Simulation summary

Calculations on the neutral magnesium vacancy (V_{Mg}) (site 2 of 3) in Mg3Zr2Ga3 [Pmmm, orthorhombic] (cell size N_atoms = 32) with v2-sregTM yield a density of states N(E) averaged over approximately EF ± 0.4 eV of 0.373 states/eV per atom.
Calculations on a boron-for-nitrogen substitution (B_{N}) (next to 5 Sc and 1 Ti) in Sc2TiN3 [I4/mmm, tetragonal] (1/15 substitution) with SCAN+rVV10 yield a density of states N(E) averaged over approximately EF ± 0.4 eV of 0.171 states/eV per atom.
With SG4, we obtain for Y2Ir3Rh [R-3m, rhombohedral] a density of states N(E) averaged over approximately EF ± 0.4 eV of 0.747 states/eV per atom.
With PBEsol, we obtain for U2IrC2 [I4/mmm, tetragonal] a density of states N(E) averaged over approximately EF ± 0.4 eV of 1.605 states/eV per atom, an electron spin polarization in an energy window around EF of 35.01 % and a maximum spin magnetic moment on a single atom of 0.562 μB.
Calculations on a tungsten-for-zirconium substitution (W_{Zr}) in ZrNi4P2 [P42/mnm, tetragonal] (1/4 substitution) with PBEsol yield a density of states N(E) averaged over approximately EF ± 0.4 eV of 0.686 states/eV per atom.
With PBEsol, we obtain for Ga substituting for Ge (site 1 of 3) in HfCo6Ge4Si2 [P312] (1 in 12) (remark: doubtful: the cells may differ in a second way, such as a distortion that only some of them made, so their differences needn't come from the stated change) a density of states N(E) averaged over approximately EF ± 0.4 eV of 0.669 states/eV per atom.
Calculations on AgGa3Al [P63mc, hexagonal] with r2SCAN+D4 (remark: doubtful) yield a density of states N(E) averaged over approximately EF ± 0.4 eV of 0.303 states/eV per atom.
Calculations on Y6Pd3In22Sn2 [P2, monoclinic] (two widely spaced dopants) with LDA yield a density of states N(E) averaged over approximately EF ± 0.4 eV of 0.417 states/eV per atom.
Calculations on W substituting for Pt in L12 Fe3Pt [Pm-3m] (1 in 8) with PBEsol yield a density of states N(E) averaged over approximately EF ± 0.4 eV of 1.262 states/eV per atom, an electron spin polarization in an energy window around EF of -19.96 %, a M_tot per cell of 59.06 μB and a maximum spin magnetic moment on a single atom of 2.536 μB.
With r2SCAN, we obtain for a lutetium-for-scandium substitution (Lu_{Sc}) in ScCu6Si2 [P4/mmm, tetragonal] (1/4 substitution) a density of states N(E) averaged over approximately EF ± 0.4 eV of 0.323 states/eV per atom.
With HSE03, we obtain for a silver-for-platinum substitution (Ag_{Pt}) in PtCoO2 [R-3m, rhombohedral] (1/7 substitution) (remark: doubtful: the average over energy may be far from the value at the Fermi level itself, and can even change the other way) a density of states N(E) averaged over approximately EF ± 0.4 eV of 0.066 states/eV per atom.
Calculations on Zr5P2Se4 [C2/m, monoclinic] with r2SCAN+D3(BJ) yield a density of states N(E) averaged over approximately EF ± 0.4 eV of 0.327 states/eV per atom.
With rev-vdW-DF2, we obtain for FeCo2Ni2 [I4mm, tetragonal] a density of states N(E) averaged over approximately EF ± 0.4 eV of 1.157 states/eV per atom, an electron spin polarization in an energy window around EF of -48.25 % and a maximum spin magnetic moment on a single atom of 2.540 μB.
With LDA, we obtain for a neutral Ga vacancy in Ni4Zn3Ga [Pmma] (32-atom cell) a density of states N(E) averaged over approximately EF ± 0.4 eV of 0.471 states/eV per atom.
Calculations on Sc substituting for Nb (4-fold site) in gamma-Nb4N3 [I4/mmm] (1 in 20) with HSE06 yield a density of states N(E) averaged over approximately EF ± 0.4 eV of 0.335 states/eV per atom.
With r2SCAN, we obtain for a neutral In vacancy in Mg2Rh3In [Cmmm] (54-atom cell) a density of states N(E) averaged over approximately EF ± 0.4 eV of 0.556 states/eV per atom.